Calculated properties

crystal, symmetry, system, functional, remark, result
PbCdSeTe, "R3m, rhombohedral", under an applied pressure of 2 GPa, PBEsol, -, volume 26.5 Å³/atom
GeSi3O8, Pmmm, "-1.5% uniaxial strain along [001], other dimensions held", rigid-ion Morse (force field), -, "energy relative to the unstrained cell 3.257 meV/atom; uniaxial stress, positive in tension -8.291 GPa"
Ge4Si, C2/m, +1.6% biaxial strain in the (100) plane, PBE, -, volume 23.8 Å³/atom
ordered In0.5Al0.5As0.5Sb0.5, "Pmm2, orthorhombic", uniaxial [001] strain of +3.6%, vdW-DF-cx, without LO-TO splitting, highest zone-center phonon frequency 328 cm-1
PdAuSn8, "C222, orthorhombic", (100) plane strained biaxially by -1.5%, r2SCAN, doubtful, density of states within about 0.2 eV of the Fermi level 0.385 states/eV per atom; energy relative to the unstrained cell 3.166 meV/atom
Sr2MgReS6, "Fm-3m, cubic", input cell with Fm-3m symmetry, PBE, -, density of states within about 0.2 eV of the Fermi level 0.668 states/eV per atom
TiMo3Fe8, "P3m1, trigonal", uniaxial [0001] strain of -1%, LDA, -, lattice constant a 4.610 Å; lattice constant c 7.378 Å; density 9.570 g/cm³; mean distance to the nearest neighbour 2.382 Å; shortest distance from Mo to its first shell of neighbours 2.658 Å; longest distance from Mo to its first shell of neighbours 2.841 Å
ordered Sn0.75Si0.25, "P3m1, trigonal", (0001) plane strained biaxially by -1%, PBE+D3, -, "energy relative to the unstrained cell 2.112 meV/atom; mean in-plane stress, positive in tension -1.076 GPa"
YNi2Si2, "I4/mmm, tetragonal", -, PBEsol, -, density of states within about 0.2 eV of the Fermi level 0.607 states/eV per atom
TaPtSe4, P2/m, at 1 GPa, PBE+D3(BJ), -, volume 21.2 Å³/atom
ZnCu3S4, "P4mm, tetragonal", at the lattice parameters of CdCu3S4, rev-vdW-DF2, -, mean distance to the nearest neighbour 2.315 Å; mean distance from the Zn site to its 8 nearest neighbours 2.927 Å
SrPbZrTiO6, "P4mm, tetragonal", -, r2SCAN, doubtful: it includes the strain energy of another functional's geometry, formation energy -3.10 eV/atom
ordered ScIn0.5Ga0.5YN3, "C2, monoclinic", -, PET-MAD-S 1.6+D3(BJ) (machine-learned potential), without LO-TO splitting, highest zone-center phonon frequency 634 cm-1
BaCu2PBr, "I4mm, tetragonal", (001) plane strained biaxially by +1%, PET-OMAD-S (machine-learned potential), -, volume 22.8 Å³/atom
Zr2Fe, "I4/mcm, tetragonal", applied [001]–[110] shear of +1.12%, PET-OMat-S (machine-learned potential), -, energy relative to the unstrained cell 0.151 meV/atom; shear stress 0.208 GPa
C3Si2, R3m, +0.5% biaxial strain in the (0001) plane, GFN1-xTB (tight binding), -, mean electron effective mass 0.62 m_e
Hf2P3I3, Pm, "+2% biaxial strain in the (001) plane, other dimensions held", PBE+D3(BJ), -, "energy relative to the unstrained cell 4.565 meV/atom; mean in-plane stress, positive in tension 1.256 GPa"
Ta2VC3, "Immm, orthorhombic", -, RPBE, doubtful: it includes the strain energy of another functional's geometry, formation energy -0.54 eV/atom
Mg3Al2N4, "C2/c, monoclinic", "under biaxial strain of -2.25% in the (010) plane, other dimensions fixed", HSE06@PBE, -, calculated smallest direct gap 4.373 eV
ordered W0.25Mo0.75S1.5Se0.5, "Cm, monoclinic", -, r2SCAN+D3(BJ), -, shortest distance from Mo to its first shell of neighbours 2.395 Å; longest distance from Mo to its first shell of neighbours 2.524 Å
Be3InPSb2, "P-6m2, hexagonal", at the lattice parameters of Be3InPAs2, r2SCAN, -, density of states within about 0.2 eV of the Fermi level 0.215 states/eV per atom
InF3, "Pm-3m, cubic", (110) plane strained biaxially by -3%, LDA, doubtful, lowest optical phonon at the zone centre (negative if imaginary) 63.64 cm⁻¹
TiSe2, -, freestanding sheet, LDA, -, lowest optical phonon at the zone centre (negative if imaginary) 139.2 cm⁻¹
BeZn2S2Se, "Imm2, orthorhombic", -, GLLB-SC, -, mean electron effective mass 0.23 m_e